DFT results

Within DFT-HSE06, the (010) surface plane of CsPdTe [C2/m] (6.9 Å film) is found to have an EA of 3.0 eV.